First-principles data

Calculations on a free-standing (011) film of 8 cation layers cut from polar orthorhombic (Pca21) Hf0.5Zr0.5O2 (polar axis c, Hf and Zr in alternate planes, with 1 HF taken up on each face per 37 Å² cell) with LDA on r2SCAN+rVV10 geometries (remark: not checked against measurements) yield a bulk energy difference ΔE, parent phase minus monoclinic (P21/c) phase of 43.3 meV per cation.